First-principles data

[PBE+D3(BJ)] wurtzite AlAs [P63mc], on the lattice of GaAs: lowest q = 0 optical phonon frequency ν_opt (minus sign if imaginary) = 68.82 cm^-1
[PBEsol] ordered Sn0.25Si0.75 [P21/m]: lowest q = 0 optical phonon frequency ν_opt (minus sign if imaginary) = 31.76 cm^-1
[PBEsol] GeSi2 [Imm2], external pressure of 2 GPa: lowest q = 0 optical phonon frequency ν_opt (minus sign if imaginary) = 94.19 cm^-1
[PBEsol] intermetallic TiTa2Al9 [Fmmm], (001) plane strained biaxially by +0.5%: lowest q = 0 optical phonon frequency ν_opt (minus sign if imaginary) = 99.14 cm^-1
[PET-OMAD-S+D3(BJ) (machine-learned potential)] ordered Hg0.5Zn0.5Se0.5Te0.5 [R3m], +2% strain applied along the [11-20] axis: lowest q = 0 optical phonon frequency ν_opt (minus sign if imaginary) = 24.56 cm^-1
[PET-OMat-S (machine-learned potential)] ErTlSe2 (erbium thallium selenide) [R-3m]: lowest q = 0 optical phonon frequency ν_opt (minus sign if imaginary) = 37.64 cm^-1
[MACE-MPA-0 (machine-learned potential)] Pt4As7Sb [R3]: lowest q = 0 optical phonon frequency ν_opt (minus sign if imaginary) = 86.87 cm^-1
[PET-MAD-S 1.6 (machine-learned potential)] Na6Cl5I [Cmmm]: lowest q = 0 optical phonon frequency ν_opt (minus sign if imaginary) = 47.07 cm^-1
[PBE] Al2NP [P-4m2], (110) plane strained biaxially by +2.4%, remaining dimensions unchanged: lowest q = 0 optical phonon frequency ν_opt (minus sign if imaginary) = 205.0 cm^-1
[SevenNet-0 (machine-learned potential)] ordered Ta0.5Nb0.5P [P3m1] (remark: doubtful: it relaxed to a cell whose proportions differ from the given one's by over 8%): lowest q = 0 optical phonon frequency ν_opt (minus sign if imaginary) = -39.07 cm^-1
[PET-OMat-S (machine-learned potential)] intermetallic Fe9NiPtPd [Pm]: lowest q = 0 optical phonon frequency ν_opt (minus sign if imaginary) = 47.52 cm^-1
[MEAM (force field)] hcp lithium [P63/mmc], (11-20) plane strained biaxially by +1.2%: lowest q = 0 optical phonon frequency ν_opt (minus sign if imaginary) = 118.4 cm^-1
[r²SCAN] ordered ScIn0.5Al0.5O3 [R3]: lowest q = 0 optical phonon frequency ν_opt (minus sign if imaginary) = 171.0 cm^-1
[LDA] barium diselenide [I4/mmm]: lowest q = 0 optical phonon frequency ν_opt (minus sign if imaginary) = 34.92 cm^-1
[PET-OMat-S (machine-learned potential)] ordered In0.5Ga0.5As0.5Sb0.5 [P3m1]: lowest q = 0 optical phonon frequency ν_opt (minus sign if imaginary) = 39.34 cm^-1
[SevenNet-0 (machine-learned potential)] ZnMgNF [P-6m2], (0001) plane strained biaxially by -2%: lowest q = 0 optical phonon frequency ν_opt (minus sign if imaginary) = -138.7 cm^-1
[CHGNet 0.3.0 (machine-learned potential)] ordered Sr0.5Ca0.5FeO3 [P4/mmm]: lowest q = 0 optical phonon frequency ν_opt (minus sign if imaginary) = -136.0 cm^-1
[r²SCAN] tin disulfide, two-dimensional (2D) nanosheet, +1.5% in-plane biaxial strain: lowest q = 0 optical phonon frequency ν_opt (minus sign if imaginary) = 197.3 cm^-1
[rev-vdW-DF2] BaSnO2 (barium tin oxide) [P4mm]: lowest q = 0 optical phonon frequency ν_opt (minus sign if imaginary) = 125.4 cm^-1
[GFN1-xTB (tight binding)] SnC5Si2 [Cm] (remark: doubtful: it relaxed to a cell whose proportions differ from the given one's by over 8%): lowest q = 0 optical phonon frequency ν_opt (minus sign if imaginary) = 148.4 cm^-1
[PET-OMat-S (machine-learned potential)] CaMgH4 (calcium magnesium hydride) [P21/m]: lowest q = 0 optical phonon frequency ν_opt (minus sign if imaginary) = 95.52 cm^-1
[GFN1-xTB (tight binding)] 4H-germanium: lowest q = 0 optical phonon frequency ν_opt (minus sign if imaginary) = 41.93 cm^-1
[PET-OMAD-S (machine-learned potential)] copper monotelluride, two-dimensional (2D) nanosheet, +1.5% in-plane biaxial strain: lowest q = 0 optical phonon frequency ν_opt (minus sign if imaginary) = 64.73 cm^-1
[GFN1-xTB (tight binding)] ordered GaP0.25As0.75 [P-43m], keeping the In4PAs3 lattice: lowest q = 0 optical phonon frequency ν_opt (minus sign if imaginary) = 75.17 cm^-1